## zinc-blende SiGe, Au_Si, an ordered alloy, charge 0, spin 1/2, about Cs symmetry, nucleus: Si with 4 Ge at 2.40 to 2.42 Å, 4.5 Å from the atom with the most spin, mean of 2 alike
DD-PBE0 on HSE06 geometries results
remark: not the lowest state that a search found; the ground state is unsure; sensitive to the k-mesh
N↑ − N↓ in the atom's Voronoi cell: 0.013 electrons

## zinc-blende gallium arsenide, substitutional vanadium on the Ga site, charge -1, spin 3/2, about C3v symmetry, nucleus: Ga with 4 As at 2.42 to 2.46 Å, 4.15 Å from the atom with the most spin, mean of 3 alike
PBEsol on HSE06 geometries results
N↑ − N↓ in the atom's Voronoi cell: 0.027 electrons